## SiI3OC(CH3)(CHC(CH3)(O)) adsorbed on Co/Si-terminated CoSi2(110)
optB88-vdW//rev-vdW-DF2 results
remark: the same calculation in rev-vdW-DF2 missed its lab check on binding energies; a lower, chelated state may have been missed
harmonic Gibbs free energy of adsorption at 10 Pa and 200 °C: -0.57 eV
harmonic Gibbs free energy of adsorption at 10 Pa and 300 °C: -0.23 eV
harmonic Gibbs free energy of adsorption at 10 Pa and 400 °C: 0.11 eV

## IrO2 on the (211) surface of iridium
RPBE//rev-vdW-DF2 results
remark: the same calculation in rev-vdW-DF2 missed its lab check on binding energies
harmonic Gibbs free energy of adsorption at 10 Pa and 200 °C: -2.53 eV
harmonic Gibbs free energy of adsorption at 10 Pa and 300 °C: -2.24 eV
harmonic Gibbs free energy of adsorption at 10 Pa and 400 °C: -1.95 eV

## adsorbed acetylacetonato complex Zn(C2H5)(acac) on Ni(111), acac: acetylacetonate
rev-vdW-DF2 results
remark: this method missed its lab check on binding energies; some starts fell apart, so it may be short-lived
harmonic Gibbs free energy of adsorption at 10 Pa and 200 °C: -0.48 eV
harmonic Gibbs free energy of adsorption at 10 Pa and 300 °C: -0.17 eV
harmonic Gibbs free energy of adsorption at 10 Pa and 400 °C: 0.14 eV

## NH3 on the (110) surface of molybdenum
r2SCAN+rVV10//rev-vdW-DF2 results
remark: the same calculation in rev-vdW-DF2 missed its lab check on binding energies
harmonic Gibbs free energy of adsorption at 10 Pa and 200 °C: -0.09 eV
harmonic Gibbs free energy of adsorption at 10 Pa and 300 °C: 0.13 eV
harmonic Gibbs free energy of adsorption at 10 Pa and 400 °C: 0.34 eV

## Rh(acac)(CO)2 adsorbed on Si-terminated MnP-type RhSi(011) (axes b < a < c), acac: acetylacetonate
RPBE//rev-vdW-DF2 results
remark: the same calculation in rev-vdW-DF2 missed its lab check on binding energies
harmonic Gibbs free energy of adsorption at 10 Pa and 200 °C: 0.51 eV
harmonic Gibbs free energy of adsorption at 10 Pa and 300 °C: 0.80 eV
harmonic Gibbs free energy of adsorption at 10 Pa and 400 °C: 1.09 eV

## Al(N(CH3)2)F2(ads) on RhAl(110) terminated by a mixed Al/Rh layer
r2SCAN+rVV10//rev-vdW-DF2 results
remark: the same calculation in rev-vdW-DF2 missed its lab check on binding energies
harmonic Gibbs free energy of adsorption at 10 Pa and 200 °C: -1.28 eV
harmonic Gibbs free energy of adsorption at 10 Pa and 300 °C: -0.99 eV
harmonic Gibbs free energy of adsorption at 10 Pa and 400 °C: -0.70 eV

## NiI2 on Ni/Si-terminated NiSi(111)
optB88-vdW//rev-vdW-DF2 results
remark: the same calculation in rev-vdW-DF2 missed its lab check on binding energies; some starts fell apart, so it may be short-lived
harmonic Gibbs free energy of adsorption at 10 Pa and 200 °C: -2.84 eV
harmonic Gibbs free energy of adsorption at 10 Pa and 300 °C: -2.57 eV
harmonic Gibbs free energy of adsorption at 10 Pa and 400 °C: -2.30 eV

## Mo(C6H6)2(ads) on Mo3Si(110) with Si termination
rev-vdW-DF2 results
remark: this method missed its lab check on binding energies
harmonic Gibbs free energy of adsorption at 10 Pa and 200 °C: 0.28 eV
harmonic Gibbs free energy of adsorption at 10 Pa and 300 °C: 0.52 eV
harmonic Gibbs free energy of adsorption at 10 Pa and 400 °C: 0.77 eV

## SiHF3 on the Mo/Si-terminated (110) surface of tetragonal MoSi2
rev-vdW-DF2 results
remark: this method missed its lab check on binding energies
harmonic Gibbs free energy of adsorption at 10 Pa and 200 °C: 0.07 eV
harmonic Gibbs free energy of adsorption at 10 Pa and 300 °C: 0.31 eV
harmonic Gibbs free energy of adsorption at 10 Pa and 400 °C: 0.55 eV

## AlBr on the (110) surface of tungsten
RPBE//rev-vdW-DF2 results
remark: the same calculation in rev-vdW-DF2 missed its lab check on binding energies
harmonic Gibbs free energy of adsorption at 10 Pa and 200 °C: -1.33 eV
harmonic Gibbs free energy of adsorption at 10 Pa and 300 °C: -1.09 eV
harmonic Gibbs free energy of adsorption at 10 Pa and 400 °C: -0.85 eV

## NO(ads) on TaSi2(10-12) with Si termination
RPBE//rev-vdW-DF2 results
remark: the same calculation in rev-vdW-DF2 missed its lab check on binding energies; the surface itself rearranges
harmonic Gibbs free energy of adsorption at 10 Pa and 200 °C: -0.79 eV
harmonic Gibbs free energy of adsorption at 10 Pa and 300 °C: -0.53 eV
harmonic Gibbs free energy of adsorption at 10 Pa and 400 °C: -0.27 eV

## O2 on Al/Sc-terminated Al3Sc(111)
RPBE//rev-vdW-DF2 results
remark: the same calculation in rev-vdW-DF2 missed its lab check on binding energies; some starts fell apart, so it may be short-lived
harmonic Gibbs free energy of adsorption at 10 Pa and 200 °C: -1.68 eV
harmonic Gibbs free energy of adsorption at 10 Pa and 300 °C: -1.44 eV
harmonic Gibbs free energy of adsorption at 10 Pa and 400 °C: -1.20 eV